Calculated properties

Q: What does rev-vdW-DF2 give for solid Ni(tmeda)(acac)2 (molecular crystal, space group Pc, 2 formula units per primitive cell) (remark: this method missed its lab check on differences between like compounds; probably too high, as the crystal has no thermal expansion or disorder)?
A: The sublimation entropy ΔS_sub at 298 K and 1 bar is 256 J/(mol K).